Simulation summary

compound; symmetry; theory; remark; enthalpy of formation [eV atom⁻¹]; experimental value
orthorhombic Au2O3 (gold(III) oxide); Fdd2; PBE; doubtful: it includes the strain energy of another functional's geometry; -0.08; formation enthalpy -13 kJ/mol
orthorhombic W3SiGe5; Fmm2; BLYP; doubtful: it includes the strain energy of another functional's geometry; 0.34; -
SnPb3Se4; Pm-3m; PBE; -; -0.53; -
Ta5NbN3; Cm; PET-OMAD-S (machine-learned potential); -; -1.08; -
iron vanadate-II; -; PBE; not the ground state; -1.85; FeVO4 (P-1): formation enthalpy -277.72 kcal/mol (298 K)
monoclinic zirconia; -; revPBE; doubtful: it includes the strain energy of another functional's geometry; -3.45; formation enthalpy -1100.6 kJ/mol, or -3.8023 eV/atom (baddeleyite)
triclinic Ga4ScAl3O12; P1; WC; doubtful: it includes the strain energy of another functional's geometry; -2.64; -
orthorhombic IrCo2NiAl4; Pmmm; PBEsol; -; -0.71; -